{"formula": "B solute at the Σ9 (114)[1-10] STGB in bcc Mo", "case": "with 1.19 solute atoms per square nanometre", "xc": "PBEsol", "remark": "the same calculation in r2SCAN missed its lab check", "segregation energy at the most stable site, relative to the most stable site in bulk Mo (negative = bound) [eV]": -3.46}